* TiGe2, (010) film, about 11 Å thick: r2SCAN vacuum work function 4.67 eV
* tetragonal SrCu2Sb2 (strontium copper antimonide) in P4/nmm, tetragonal, (100) slab, 6.8 Å thick: PBEsol vacuum work function 4.13 eV
* monoclinic Ag2Te, (010) slab, 8.8 Å thick: PBEsol vacuum work function 4.72 eV
* Hf2ZrSnSe8 (hafnium zirconium tin selenide), nanosheet: PBE vacuum work function 5.76 eV
* Sc2Ni2In in P4/mbm, (100) surface, 10.6 Å film: PBE vacuum work function 3.32 eV
* tetragonal YCo2B2 (yttrium cobalt boride) in I4/mmm, tetragonal, (101) slab, 6.6 Å thick: r2SCAN vacuum work function 4.87 eV
* tetragonal WGe2 (tungsten germanide) in I4/mmm, tetragonal, (001) slab, 4.1 Å thick: r2SCAN vacuum work function 4.59 eV
* orthorhombic intermetallic Sr2Pt2Cd in Immm, orthorhombic, (100) slab, 4.5 Å thick: r2SCAN vacuum work function 2.98 eV
* orthorhombic ordered W0.2Mo0.8 in Fmmm, orthorhombic, (010) slab, 4.4 Å thick: PBEsol vacuum work function 4.55 eV
* VO2 (vanadium oxide), (100)-cut slab, ~11 Å thick, outermost O replaced by Se: PBE vacuum work function 5.12 eV
* cubic intermetallic LiRuGa2 in Fm-3m, cubic, (110) slab, 10.7 Å thick: PBE vacuum work function 4.16 eV
* rock-salt CdO, (110) slab, 11.7 Å thick: PBEsol vacuum work function 4.91 eV
* CuAsS, (001)-cut slab, ~11 Å thick, outermost As replaced by Bi: r2SCAN vacuum work function 4.33 eV
* orthorhombic Ga2AlAsSb2 in Imm2, orthorhombic, (100) slab, 6.4 Å thick: PBEsol (remark: doubtful) vacuum work function 4.72 eV
* intermetallic NiFe, (110)-cut slab, parent-cubic {100} orientation, thickness of about 9 Å, with replacement of the outermost iron by ruthenium: PBE vacuum work function 4.85 eV
* L10 TiGa, (110) slab, 9.8 Å thick: revPBE vacuum work function 3.63 eV